DFT results

DFT-HSE06 predicts that freestanding monolayer h-BN with Cl substituted at the N site (remark: a further charge may be stable; a charge is only barely stable) has a most stable charge with Fermi level in mid gap of 0.00 e, a highest stable charge of 1 e and a lowest stable charge of -1 e.
dielectric-dependent range-separated hybrid r2SCAN predicts that Ru_S in free-standing monolayer 2H-WS2 has a most stable charge with Fermi level in mid gap of 0.00 e, a highest stable charge of 1 e and a lowest stable charge of -1 e.
rev-vdW-DF2 gives Cr_Se in free-standing monolayer 2H-WSe2 a most stable charge with Fermi level in mid gap of 0.00 e.
r2SCAN+rVV10 predicts that Au_Mo in free-standing monolayer 2H-MoSe2 has a most stable charge with Fermi level in mid gap of 0.00 e.